Simulation summary

V2MnIr2Ru (I4mm) by vdW-DF → net magnetization 0.59 μB/atom